Simulation summary

Ga3Pt4Y2 in No. 64 | r2SCAN | Pt–Ga nearest-neighbor distance: 2.52 Å | Y–Pt nearest-neighbor distance: 3.01 Å